FeKMo2O8 [P-3m1], neutral point defect Va_O (1-fold site), 36-atom supercell by r²SCAN (remark: doubtful) -> net spin magnetization integrated over the cell 13 μB
potassium metaantimonate [Fd-3m], point defect Ti_Sb, 1 of 8 replaced by TM -> net spin magnetization integrated over the cell 1 μB, maximum local spin moment 0.115 μB